Simulation summary

Compound, System, Theory, Local moment on the solute [μB], Change in the total moment from the defect [μB]
bcc iron, Re_Fe, DFT (PBEsol), -0.3, -2.2